PBEsol gives a Ru substitutional on Fe (Ru(Fe)) in L12-ordered Fe₃Pt (1 out of 24) a lattice parameter a of 3.673 angstrom, an average bond length at the dopant site (12 nearest neighbors) of 2.595 angstrom and a change in average atomic volume of 0.022 %.

r²SCAN gives neutral antisite S on the Te sublattice (S(Te)) in a sheet of ordered GaTe₀.₅S₀.₅ (32 atoms per supercell) a separation of the outermost nuclei along the surface normal of 5.215 angstrom, an average outward displacement of the defect's nearest neighbors of -0.079 angstrom and a max. displacement of host atoms of 0.118 angstrom.

r2SCAN+SOC predicts that ZrTiPdIn(1 1 0) surface in P4mm (d_slab = 10.6 Å) has an E_surf of 1.4 J/m².

LDA predicts that VNiGe(0 0 1) surface in P2₁/m (d_slab = 13.4 Å) (remark: doubtful: it includes the strain energy of another functional's geometry) has an E_surf of 2.7 J/m².

PBEsol predicts that Cd₂Si₂Sb₃As in C2 has a G_Hill of 25.42 GPa, a VRH Young's modulus of 66.04 GPa, a highest zone-center phonon frequency of the computed cell of 350.6 cm-1, an energy of mixing ΔE_mix (reference states: CdSiAs₂ and CdSiSb₂, both in space group I-42d) of 10.38 meV per atom, an isotropic Poisson ratio (VRH) of 0.299 and a polycrystalline P-wave velocity of 4.088 km/s.

HISS predicts that a Hf substitutional on Nb (Hf(Nb)) (next to 7 Mo and 1 Nb) in Nb₉Mo₇ in Pm-3m (1 out of 18) has an electronic density of states near the Fermi level (within about 0.4 eV) of 0.707 states/eV per atom.

PBEsol gives a neutral Zn vacancy (site 3 of 3) in La2Zn4SnGe3 in P-4m2 (30-atom cell) an electronic density of states near the Fermi level (within about 0.4 eV) of 0.340 states/eV per atom.

HSE06 predicts that Hg substituting for Al (next to 6 Al and 6 Co) in Co2Al5 in P63/mmc (1 in 20) has an electronic density of states near the Fermi level (within about 0.4 eV) of 0.234 states/eV per atom.

r²SCAN gives CrCo₅ in Pm (remark: doubtful) a V/N of 11 Å³ per atom.

HSE06 gives the (11-20) surface of W4Mo3 in R3m (8.9 Å film) an electronic density of states near the Fermi level (within about 0.2 eV) of 0.591 states/eV per atom.

BLYP predicts that SrCaMgAsSb in Cmc21 has a CBM effective mass of 0.31 mₑ.

HSE06 gives a (001) film of NbNi3 (about 14 Å thick, with Sn for the outermost Nb) an electronic density of states near the Fermi level (within about 0.2 eV) of 0.428 states/eV per atom.

r²SCAN predicts that a neutral Pd vacancy defect (v(Pd)) (next to 4 Ag and 8 Pd) in Pd₆NiAg in P4/mmm (32 atoms per supercell) has an electronic density of states near the Fermi level (within about 0.4 eV) of 1.045 states/eV per atom, a near-EF spin polarization of -40.63 %, a total magnetization of the cell of 10.34 μB and a largest on-site spin moment of 1.058 μB.

PBEsol gives the (010) surface of BaCaZn in C2/m (8.8 Å film) an electronic density of states near the Fermi level (within about 0.2 eV) of 1.178 states/eV per atom.

PBEsol predicts that AgCd₂GaSe₄(0 1 0) surface in Cm (d_slab = 10.4 Å) has an E_surf of 0.3 J/m².

r²SCAN predicts that Pd₆Ag₂B(1 1 1) surface in Fm-3m (d_slab = 13.9 Å) has an electronic density of states near the Fermi level (within about 0.2 eV) of 0.386 states/eV per atom.

r²SCAN gives hexagonal gadolinium oxysulphide(10-11) surface (d_slab = 11.8 Å) an electron affinity (EA) of 1.5 eV.

r2SCAN+SOC predicts that a Bi substitutional on Te (Bi(Te)) in ordered InTe₀.₂₅S₀.₇₅ in Pm (1 out of 4) (remark: doubtful: it includes the strain energy of another functional's geometry) has an energy of substitution of 1.7 eV.

LDA predicts that a 2D form of Ta₂Te₃ in P2₁/m (layer count 2) has a vacuum work function of 4.5 eV.

PET-MAD-S 1.6 (machine-learned potential) gives a Na substitutional on Sr (Na(Sr)) (next to 3 Au and 4 Cu) in Sr₂AuCu in P2₁/m (1 out of 16) an energy of substitution of 0.7 eV.

r²SCAN gives a neutral Hf vacancy defect (v(Hf)) in ordered Hf₀.₅Zr₀.₅O₂ in I4₁md (48 atoms per supercell) a total magnetization of the cell of 4 μB and a largest on-site spin moment of 0.786 μB.

HSE06 predicts that a S substitutional on O (S(O)) (site 3 of 3) in Ta₂Cr₂O₁₁ in R-3m (1 out of 22) (remark: doubtful: it includes the strain energy of another functional's geometry) has an energy of substitution of 2.3 eV.

HSE12s predicts that Ba₂LaRh(1 0 1) surface in P4/nmm (d_slab = 12.0 Å) has a vacuum work function of 2.4 eV.

HSE06 gives a Cl substitutional on C (Cl(C)) (2-fold site) in dimagnesium tricarbide in P2₁/c (1 out of 18) an energy of substitution of 5.1 eV.